1. cubic Cs6Te2ClF [Fm-3m]: the Wannier-Mott model (on r2SCAN's masses and permittivity) exciton binding energy E_b (Wannier–Mott model) 0.202 eV, Wannier-Mott exciton radius 9.8 angstrom